{"formula": "BaAg2InSe4 (barium silver indium selenide)", "sg": "I-42m", "case": "(100) surface plane, 10.8 Å thin film", "xc": "LDA", "work function [eV]": 5.80}
{"formula": "IrZn2Ge (iridium zinc germanide)", "case": "(0001) film, ~8 Å thick, indexed on the ordered crystal's axes, outermost Zn replaced by Cu", "xc": "TASK", "work function [eV]": 4.08}